RuNi3Cu2(11-20) (P3m1), 6.3 Å film by DFT (PBEsol) => calculated band-gap energy 0.00 eV
Ca3LaRh4Sn8 (Cm) by hybrid DFT (HSE06) => calculated band-gap energy 0.00 eV
hexagonal perovskite BaNiO3(11-20), 11.2 Å film by DFT (PBEsol) => calculated band-gap energy 0.58 eV
Y6CoBiSb (P-6) by DFT (PBEsol) => calculated band-gap energy 0.00 eV